Task: estimate the DFT-HSE06 result for interstitial-type H defect in an electrode/dielectric/electrode stack of Ru(0001) and amorphous HfO$_{2}$ (4.2 Å off the electrode's outermost plane at interface 1, located in a-HfO$_{2}$, 10.5×10¹³ per cm²) (remark: one site in one model; run without spin; only one void was searched; not checked against measurements).
Answer: E^f at E$_{F}$ of the metal electrode, vs. H$_{2}$ molecules -0.22 eV

Task: estimate the LAK on r2SCAN geometries result for an In atom (bonded to 5 O; 2.68 Å from the defect) at two interstitial H from a split H2 (charge 0; as one H on metal and a hydroxyl; the metals nearest to either H are Zn at 1.7 Å, Zn at 1.8 Å, Ga at 2.3 Å, Zn at 2.5 Å and In at 2.7 Å) in amorphous In-Ga-Zn oxide (In:Ga:Zn = 1:3:6) (remark: such values missed their lab check, which had only other elements; a learned potential made the glass).
Answer: quadrupole coupling constant C_Q of ¹¹⁵In -195 MHz